Simulation summary

r2SCAN meta-GGA predicts that a neutral Ni vacancy in Ni2AlO4 (space group I41/amd) (28-atom cell, from the pure elements) (remark: doubtful) has a defect formation enthalpy ΔHf of 3.60 eV.
rVV10 gives a neutral Cu vacancy defect in UCu2As2 (space group P-3m1) (30-atom supercell, referenced to the pure elements) (remark: doubtful: it includes the strain energy of another functional's geometry) a defect formation enthalpy ΔHf of 0.39 eV.
HSE06 hybrid DFT gives the (010) surface of Cs2SrZn2S4 (space group C2/m) (8.1 Å film) a conduction band minimum below the vacuum level of 2.17 eV.
DFT (PBEsol) predicts that Y3CuO6 (space group P-1) has a lowest zone-center optical phonon frequency (negative if imaginary) of 92.23 cm⁻¹.
DFT (PBEsol) gives the Zn3Se2Te (10-10) surface (space group P63mc) (3.5 Å thick film) a γ_surf of 0.28 J/m^2.
HSE06 hybrid DFT predicts that the (001) surface of Ni4Al (space group I4/m) (5.3 Å film) (remark: doubtful: it includes the strain energy of another functional's geometry) has a γ_surf of 2.27 J/m^2.
HSE06 hybrid DFT predicts that the In5NP2As2 (010) surface (space group Cm) (4.1 Å thick film) has a calculated VBM–CBM gap of 2.40 eV.
r2SCAN meta-GGA predicts that a neutral Tl vacancy defect in Tl2SeI4 (space group I4/mmm) (28-atom supercell, referenced to the pure elements) has a defect formation enthalpy ΔHf of 1.90 eV.
HLE17 predicts that Sn2SiSe3S (space group Cm) has a calculated VBM–CBM gap of 1.53 eV.
DFT (PBEsol) predicts that the (101) surface of WPt3Cu2 (space group P4/mmm) (10.7 Å film) has a γ_surf of 2.40 J/m^2.
r2SCAN meta-GGA gives Pd2Co2Ni2Ge3 (space group Amm2) a net magnetic moment μ of 0.28 Bohr magnetons per atom.
r²SCAN+rVV10 gives substitutional Ta on the Fe site in tetrataenite (NiFe) (1 out of 16) an energy of substitution of 0.08 eV.
vdW-DF-cx gives the (110) surface of La4AgAl (space group P4/mmm) (10.9 Å film) a density of states N(E) averaged over approximately EF ± 0.2 eV of 1.299 states/eV per atom.
HSE06 hybrid DFT gives a neutral P vacancy defect (site 1 of 4) in ordered Ga0.2Al0.8P0.8As0.2 (space group Cm) (30 atoms per supercell) a calculated energy of the lowest unoccupied state relative to the highest occupied state of 0.000 eV.
r2SCAN meta-GGA gives substitutional Ga on the Zn site (next to 6 Ag and 2 Au) in AuAg5Zn6 (space group Cmmm) (1 out of 18) a density of states N(E) averaged over approximately EF ± 0.4 eV of 0.229 states/eV per atom.
HSE06 hybrid DFT gives PbO2 (space group Pnma) (remark: doubtful: the average over energy may be far from the value at the Fermi level itself, and can even change the other way) a density of states N(E) averaged over approximately EF ± 0.4 eV of 0.164 states/eV per atom.
DFT (PBEsol) gives a neutral Zr vacancy defect in ZrPd6Au2 (space group C2/m) (36 atoms per supercell) a density of states N(E) averaged over approximately EF ± 0.4 eV of 0.767 states/eV per atom.
r2SCAN meta-GGA predicts that Sr2VInAl2S8 (space group P-42m) (remark: doubtful) has a hole eff. mass (directional harmonic avg.) of 1.463 m_e.
HSE06 hybrid DFT gives a neutral native Cl interstitial in AgTl2CrCl6 (space group C2/m) (30-atom supercell, referenced to the pure elements) (remark: doubtful: it includes the strain energy of another functional's geometry) a defect formation enthalpy ΔHf of 1.51 eV.
DFT-LDA gives Cs4SnPb3Br12 (space group I4/m) (remark: doubtful: it includes the strain energy of another functional's geometry) a formation enthalpy of -1.64 eV per atom.
r2SCAN meta-GGA predicts that substitutional Pb on the Al site in Rh3Al (space group P4/mbm) (1 out of 8) has a cell parameter a of 5.216 angstrom, a c of 4.110 angstrom, an avg. dopant–NN distance (8 neighbors) of 2.672 angstrom and a relative change in mean atomic volume of 2.222 %.
DFT (PBEsol) predicts that Mg12InSn3 (space group P4/mmm) has a density of states N(E) averaged over approximately EF ± 0.4 eV of 0.357 states/eV per atom.
LAK gives MoSn2 (space group I4/mcm) a density of states N(E) averaged over approximately EF ± 0.4 eV of 0.405 states/eV per atom.
HSE06 hybrid DFT predicts that Pb3CdS4 (space group Imm2) has a calculated VBM–CBM gap of 1.66 eV.